DFT results

CdSnS2 [P4/nmm] was studied in LDA, where its enthalpy of formation equals -0.29 eV atom⁻¹. Within GFN1-xTB (tight binding), Al4P3As [I-42m] is found to have a Voigt–Reuss–Hill shear modulus of 35.98 GPa, an E_Hill of 92.06 GPa, a C11 of 101.2 GPa, a C12 of 53.69 GPa, a C13 of 53.71 GPa and a C33 of 100.8 GPa. BiMn2SbO6 [Cm] was studied in PET-OMat-S (machine-learned potential) (remark: without LO-TO splitting), where its ω_max(Γ) equals 612 1/cm. Within MACE-MPA-0 (machine-learned potential), Ti2ZrHfSe8 [Pmm2] is found to have a volume per atom of 25.7 A^3/atom. Within MS2, hexagonal BaVSe3 [P63/mmc] (spins alternating (0001) planes) is found to have a total magnetic moment per atom of 0.00 μB per atom. Within PBE, MoC [P63mc] is found to have a density of states N(E) averaged over approximately E_F ± 0.2 eV of 0.409 states/eV per atom. Within r2SCAN, Ru5Nb2Ti3 [P2/m] (+1.6% uniaxial strain along [100]) is found to have an a-axis length of 7.044 Å, a b lattice parameter of 3.087 Å, a c lattice constant of 6.928 Å, a mass density of 9.201 g/cm3, a mean nearest-neighbor separation of 2.663 Å and a minimum first-shell distance around Ti of 2.639 Å. In2BSb3 [P-3m1] (-2% biaxial strain in the (11-20) plane) was studied in PBEsol (remark: doubtful), where its E_strain equals 6.300 meV/atom. Within rigid-ion Morse (force field), Ba2ZrTiO6 [P4/mmm] (+1.2% biaxial strain in the (001) plane) is found to have an E_strain of 3.981 meV/atom and a mean biaxial stress (tension positive) of 3.762 GPa. SnSiO4 [Pnc2] was studied in HSE06@PBE, where its computed E_g equals 4.42 eV. Within PBEsol, WSi [Cmmm] is found to have a volume per atom of 14.2 A^3/atom. As measured, TiBaO3 (Amm2) has a refractive index of 2.395 (orthorhombic, at 589 nm, least principal value). As measured, TiBaO3 (P4mm) has an electronic permittivity of 5.76 (square of refractive index). Within PBE, orthorhombic TiBaO3 is found to have a lowest zone-centre optic mode frequency (negative when imaginary) of -49.60 1/cm, a ⟨ε_∞⟩ of 5.559 and a directionally averaged long-wavelength refractive index of 2.358. An ultrathin sheet of HfVS2Se2 was studied in PBEsol, where its density of states N(E) averaged over approximately E_F ± 0.2 eV equals 0.509 states/eV per atom, its spin polarization near E_F equals 81.84 % and its largest atomic spin magnetic moment equals 1.094 μ_B. An ultrathin sheet of TiZr2S3Se3 was studied in LDA (VWN), where its computed E_g equals 0.28 eV. Within PBEsol, SrY2Ta2O9 [I4/mmm] (at 4 GPa) is found to have a computed direct band gap of 2.159 eV. ZnMgO2 [R-3m] (-2.25% uniaxial strain along [0001]) was studied in PBE+U+D3(BJ)-ATM, where its E_strain equals 4.227 meV/atom and its longitudinal stress in uniaxial tension (+) or compression (−) equals -6.118 GPa. CaCdGeSe3 [P-6] was studied in PET-OMat-S (machine-learned potential), where its enthalpy of formation equals -0.65 eV atom⁻¹. Within SevenNet-l3i5 (machine-learned potential), NbAlPb2O6 [Pmm2] (remark: without LO-TO splitting) is found to have an ω_max(Γ) of 678 1/cm. SnCdO3 [R32] (+0.75% uniaxial strain along [1-100]) was studied in PET-MAD-S 1.6+D3(BJ) (machine-learned potential), where its E_strain equals 0.294 meV/atom and its longitudinal stress in uniaxial tension (+) or compression (−) equals 1.026 GPa. AlGa3P4 [Pmm2] was studied in PBE+D3(BJ), where its volume per atom equals 20.6 A^3/atom. Within r2SCAN, Mn2PtPd [Pmmm] is found to have a volume per atom of 14.8 A^3/atom. Within vdW-DF-cx, GaTlZnO4 [R3m] (-1% uniaxial strain along [11-20]) is found to have a computed E_g of 0.35 eV. ScMgSe2I [I-4m2] was studied in WC, where its computed E_g equals 1.72 eV. LiCs2AsBr6 [P4/mmm] was studied in revTPSS (remark: doubtful: it includes the strain energy of another functional's geometry), where its enthalpy of formation equals -1.29 eV atom⁻¹.